Calculations on tetragonal BaSn2PAs in P4mm with r2SCAN meta-GGA yield a ΔE_f of -0.3 eV per atom.

With PBE+U, we obtain for MnAs3O9 in P-1 a ΔE_f of -1.7 eV per atom.

With LAK, we obtain for tetragonal Pb2TiSnO6 in P4/mmm (remark: doubtful: it includes the strain energy of another functional's geometry) a ΔE_f of -2.2 eV per atom.

With DFT-LDA, we obtain for trigonal TaWCrN3 in P3m1 (remark: doubtful: it includes the strain energy of another functional's geometry) a ΔE_f of -0.9 eV per atom.

Calculations on Zr2TlC MAX phase with DFT (PBEsol) yield a ΔE_f of -0.7 eV per atom.

Calculations on tetragonal Ge2FeTaO6 in P4/mmm with DFT (PBEsol) yield a ΔE_f of -1.5 eV per atom.

Calculations on orthorhombic GaAl3Sb2As2 in Amm2 with DFT (PBE) yield a ΔE_f of -0.3 eV per atom.

Calculations on tetragonal FeTe in P4/nmm with rVV10 yield a ΔE_f of 0.0 eV per atom.

With r2SCAN meta-GGA, we obtain for Ge4SSe3 in Cc (remark: doubtful: it includes the strain energy of another functional's geometry) a ΔE_f of -0.2 eV per atom.

With DFT-LDA, we obtain for rhombohedral InSbTe3 in R3m a ΔE_f of -0.2 eV per atom.

With PET-MAD-S 1.6 (machine-learned potential), we obtain for tetragonal HfSi5N8 in I-4 a ΔE_f of -1.2 eV per atom.

With SCAN, we obtain for monoclinic Ge3Se2O4 in C2 (remark: doubtful: it includes the strain energy of another functional's geometry) a ΔE_f of -1.1 eV per atom.

With DFT (PBE), we obtain for tetragonal ordered Hf0.5Zr0.5N in P4mm (remark: doubtful: it includes the strain energy of another functional's geometry) a ΔE_f of -1.9 eV per atom.

Calculations on trigonal ordered ZnS0.5Se0.5 in P3m1 with TPSS yield a ΔE_f of -0.7 eV per atom.

Calculations on tetragonal Pr2MnIr5B2 in P4/mbm with DFT (PBE) yield a ΔE_f of -0.4 eV per atom.

With MACE-MPA-0+D3(BJ) (machine-learned potential), we obtain for trigonal ordered Ga0.5Al0.5N in P3m1 a ΔE_f of -1.1 eV per atom.

With DFT (PBEsol), we obtain for NaAlZr2O6 in P4/mmm a ΔE_f of -2.4 eV per atom.

With DFT (PBEsol), we obtain for cubic CsLiTa2O6 in Fm-3m a ΔE_f of -2.5 eV per atom.

With DFT (PBE), we obtain for trigonal YSc2N3 in P-3m1 a ΔE_f of -1.8 eV per atom.

With PET-OMat-S (machine-learned potential), we obtain for Ga5InN6 in Cm a ΔE_f of -0.4 eV per atom.

Calculations on tetragonal Pb2TiNbO6 in P4/mmm with DFT (PBE) yield a ΔE_f of -2.2 eV per atom.

With DFT-LDA, we obtain for Co2NiAl4 in Cm (remark: doubtful: it includes the strain energy of another functional's geometry) a ΔE_f of -0.5 eV per atom.

Calculations on trigonal PbSiCSn in P3m1 with rev-vdW-DF2 yield a ΔE_f of 0.5 eV per atom.

Calculations on monoclinic IrFe7O12 in C2/m with PBE+U yield a ΔE_f of -1.4 eV per atom.